GGA-PBEsol predicts that GaAlP2 in P-4m2 (+2.4% biaxial strain in the (110) plane) (remark: doubtful) has an out-of-plane strain normal to (110) of -2.384 %.
GGA-PBEsol predicts that TiSiC2 in P-4m2 (-3% biaxial strain in the (110) plane) has an out-of-plane strain normal to (110) of 3.520 %.
GGA-PBEsol gives OsO2 (osmium oxide) in P42/mnm (-3% biaxial strain in the (110) plane) an out-of-plane strain normal to (110) of 1.640 %.
r²SCAN predicts that β-cristobalite SiO2 in I-42d (-4.5% biaxial strain in the (110) plane) (remark: doubtful) has an out-of-plane strain normal to (110) of 0.672 %.